{"formula": "InAl3As4", "sg": "#215", "case": "interstitial Al diffusion, ion charge: 3, path: the easiest", "xc": "r2SCAN on a learned potential's paths", "barrier height for migration [eV]": 1.45}